A defect pair of a boron-on-silicon substitution and an oxygen vacancy (BSi–VO) in zircon-type hafnium(IV) silicate (charge +2, spin 1/2, about Cs symmetry, nucleus: B with 3 O at 1.34 to 1.41 Å, part of the defect, 1.41 Å from the atom with the most spin) was studied in r²SCAN on HSE06 geometries, where its quadrupole coupling eQVzz/h of ¹¹B equals 3.22 MHz and its net spin on the atom (in its Voronoi cell) equals -0.020 electrons. A defect pair of a substitutional boron impurity and a substitutional germanium impurity (BC–GeC) in carbon (C) (Fd3̄m) (charge 0, spin 1/2, about C3v symmetry, nucleus: B with 3 C at 1.54 Å and 1 Ge at 1.86 Å, part of the defect and with the most spin) was studied in HSE06, where its quadrupole coupling eQVzz/h of ¹¹B equals 2.18 MHz, its field-gradient asymmetry η equals 0.00, its net spin on the atom (in its Voronoi cell) equals 0.294 electrons, its net s spin on the atom (in its PAW sphere) equals 0.015 electrons and its net p spin on the atom (in its PAW sphere) equals 0.205 electrons. Within HSE06, antisite boron on the nitrogen sublattice (BN) in h-boron nitride (P6₃/mmc) (at the measured lattice, charge -1, spin 1/2, about C3v symmetry, nucleus: B with 3 B at 1.57 Å, part of the defect and with the most spin) is found to have a quadrupole coupling eQVzz/h of ¹¹B of 4.54 MHz, a field-gradient asymmetry η of 0.00, a net spin on the atom (in its Voronoi cell) of 0.435 electrons, a net s spin on the atom (in its PAW sphere) of 0.013 electrons and a net p spin on the atom (in its PAW sphere) of 0.195 electrons.